Simulation summary

crystal  space group  theory  remark  energy difference ΔE with respect to the P21/c phase [meV per atom]
zirconium(IV) selenide  I41/amd, No. 141  r²SCAN+rVV10  doubtful: it includes the strain energy of another functional's geometry  58.48
HfO2  Pca21  MACE-MPA-0+D3(BJ) (machine-learned potential)  -  14.34
ZrO2  P42/nmc  PBEsol  -  26.66
h-tungstia  P6/mmm, No. 191  PET-OMAD-S (machine-learned potential)  -  24.82